Simulation summary

r2SCAN gives the FeCo2 (11-20) surface (P-6m2) (3.7 Å thin film) a net spin moment of 2.26 μB per atom.
LDA predicts that CoAgAl2 (P4/mmm) has a net spin moment of 0.09 μB per atom.
RPBE gives Fe2Co3ZnO8 (Imm2) a net spin moment of 0.36 μB per atom.
PBE gives the HfZrCrN3 (110) surface (I4mm) (9.0 Å thin film) a net spin moment of 0.48 μB per atom.
PBE predicts that MoTaV2O8 (Cm) has a net spin moment of 0.42 μB per atom.
PW91 gives a (001) surface slab of CoPt (t_film ≈ 9 Å, surface ∥ parent {10-10}_hex) a net spin moment of 1.20 μB per atom.
r2SCAN predicts that TaCo2Ni (R-3m) has a net spin moment of 0.24 μB per atom.
revTPSS predicts that inverse Heusler Mn2RuSi (F-43m) (remark: doubtful) has a net spin moment of 0.50 μB per atom.
r2SCAN predicts that a (101) film of CaFe2P2 (about 7 Å thick, with Sb for the outermost P) has a net spin moment of 0.92 μB per atom.
PBEsol predicts that a 2D form of W2MoReSe4S4 has a net spin moment of 0.06 μB per atom.
PBEsol predicts that NbFeCoSi (F-43m) has a net spin moment of 0.49 μB per atom.
r2SCAN predicts that the Mn2Fe2Co (100) surface (C2/m) (11.5 Å thin film) has a net spin moment of 2.38 μB per atom.
optB86b-vdW gives the (100) surface of Cu2Sb-type MnAlGe (P4/nmm) (9.6 Å film) a net spin moment of 0.72 μB per atom.
PBE predicts that the TiTaRuCo (110) surface (P4mm) (6.5 Å thin film) has a net spin moment of 0.10 μB per atom.
r²SCAN0 predicts that MgCdCr4Se8 (F-43m) has a net spin moment of 0.86 μB per atom.
optB86b-vdW predicts that L11 NiCu (R-3m) (remark: doubtful) has a net spin moment of 0.06 μB per atom.